r²SCAN run on InGa3Al2Sb6 [Pmm2] (remark: without LO-TO splitting) finished: maximum zone-center phonon frequency (no LO-TO splitting) = 326 cm-1